Simulation summary

When TaSiC2 [P3m1] is calculated with PBE (remark: doubtful: it includes the strain energy of another functional's geometry), the E_form is 0.09 eV per atom.
When CoAg2Cu [P2/m] (+0.8% biaxial strain in the (010) plane) is calculated with PBEsol, the volume is 14.1 A^3/atom.